DFT results

1. InGa2Al2P5 (space group I-4m2): PET-OMat-S (machine-learned potential) atomic volume 21.9 A^3/atom
2. BaRhO6I (space group P312): MACE-MPA-0+D3(BJ) (machine-learned potential) isotropic shear modulus μ (Hill approximation) 34.18 GPa, Young's modulus (Voigt–Reuss–Hill average) 90.09 GPa, elastic modulus C11 145.6 GPa, elastic modulus C12 68.52 GPa, elastic modulus C13 48.75 GPa, elastic modulus C33 125.1 GPa
3. CaRuPtSi2 (space group I-4m2): optB86b-vdW ΔH_f -0.86 eV atom⁻¹
4. ordered BaGa0.5Al0.5 (space group R3m), +4.5% biaxial strain in the (0001) plane, other dimensions held: PET-OMat-S (machine-learned potential) wavenumber of the lowest-lying optical phonon at the Brillouin zone centre (negative if imaginary) 27.50 1/cm
5. AuCuInGaTe2Se2 (space group P1): PET-OMat-S (machine-learned potential) isotropic shear modulus μ (Hill approximation) 18.14 GPa, Young's modulus (Voigt–Reuss–Hill average) 48.27 GPa, max. Γ phonon freq. (computed cell) 211.8 1/cm, enthalpy of mixing ΔH_mix from the I-4 end members AuCuInGaTe4 and AuCuInGaSe4 7.558 meV per atom, VRH Poisson's ratio 0.331, polycrystalline P-wave velocity 3.369 km s⁻¹
6. L12 CrPt3 (space group Pm-3m): PET-OMat-S (machine-learned potential) (remark: without LO-TO splitting) ω_max(Γ) 198 1/cm
7. B4NP2As (space group Pmm2): vdW-DF2 ΔH_f -0.19 eV atom⁻¹
8. Ti5MoCN5 (space group P3m1): r²SCAN ΔH_f -1.52 eV atom⁻¹
9. K2SrMgBi2 (space group P-4m2): AM05 atomic volume 39.0 A^3/atom
10. ordered GaTe0.75Se0.25 (space group P3m1): r2SCAN+D3(BJ) (remark: without LO-TO splitting) ω_max(Γ) 294 1/cm
11. alpha-AgGaO2 (space group R-3m), -1% uniaxial strain along [11-20]: QSGW computed lowest direct band-gap energy E_dir 4.305 eV; vs measured: unstrained AgGaO2 (β, Pna21): band gap 2.1 eV
12. ordered Mg0.5Zn0.5Ga3 (space group P4/mmm): HSE06 wavenumber of the lowest-lying optical phonon at the Brillouin zone centre (negative if imaginary) 36.95 1/cm
13. GeO2 (space group Pnma): SevenNet-0 (machine-learned potential) ΔH_f -1.62 eV atom⁻¹; vs measured: GeO2 (phase not stated): formation enthalpy -138.7 kcal/mol (crystalline)
14. Ag3Ga (space group Pm-3m): HSE12 (remark: doubtful: the k-mesh, or the interpolation on it, may be too coarse) electronic density of states near the Fermi level (within about 0.2 eV) 0.253 states/eV per atom, mean Fermi speed 13.52 10⁵ m/s
15. Cd2MnSe3 (space group P63mc): LDA (remark: not the ground state; doubtful: it includes the strain energy of another functional's geometry) ΔH_f -0.30 eV atom⁻¹
16. RbOsF6 (space group R-3m): HSE06+SOC largest local magnetic moment (spin contribution) 2.230 μ_B, max. abs. orbital moment on a single atom 0.145 μ_B